Simulation summary

otherwise clean GaN(10-10), reaction CH3* + H* → CH4(g) (recombinative desorption) at two bonded surface atoms (In-CH3 and N-H), 1.32 nm² cell / r2SCAN+rVV10 / R(C-H) in the transition-state geometry, new bond 1.36 angstrom / TS bond length of the In–C bond that is cleaved 2.41 angstrom / TS bond length of the N–H bond that is cleaved 1.46 angstrom / ν_i(TS), lower bound 1546 cm⁻¹
otherwise bare GaAs(110), reaction CH3* + H* → CH4(g) (recombinative desorption) at two bonded surface atoms (In-CH3 and As-H), in-plane supercell area 1.35 nm² / r2SCAN+rVV10 / R(C-H) in the transition-state geometry, new bond 1.63 angstrom / TS bond length of the In–C bond that is cleaved 2.33 angstrom / TS bond length of the As–H bond that is cleaved 1.80 angstrom / ν_i(TS), lower bound 1170 cm⁻¹